DFT results

| Formula | Space group | Case | Functional | Calculated band gap Eg [eV] | experiment |
|---|---|---|---|---|---|
| zinc-blende SiGe | F-43m | (110) surface, 17.6 Å film, hydrogen-capped | HSE06@PBE | 1.4 | Si0.5Ge0.5 (alloy, amorphous): optical gap 1.45 eV (film, hydrogenated a-Si,Ge:H, about 50 at.% Ge, glow discharge, Tauc plot) |
| ZrGeO4 | I41/a | - | HSE06@PBE | 6.0 | - |
| orthorhombic BaCl2 | Pnma | (010) surface, 9.4 Å film | PBEsol+D3 | 4.9 | - |
| Cs2AgInCl2F4 | I4/mmm | - | HSE06@PBE | 3.7 | - |
| Mg3NiC4 | Immm, orthorhombic | (010) face, thickness t = 8.6 Å | DFT-r2SCAN | 0.3 | - |
| MgZnO2 | P4/mmm | (110) surface, 4.3 Å film | DFT-HSE06 | 2.7 | Mg0.5Zn0.5O (alloy): band gap 4.5 eV (film) |
| Na2LaLuS4 | C2/m, monoclinic | - | DFT-HSE06 | 3.4 | - |
| AlN | F-43m, cubic | (110) face, thickness t = 6.2 Å | HSE06@PBE | 3.8 | bulk AlN (zincblende, F-43m): band gap 5.4 eV (298 K) |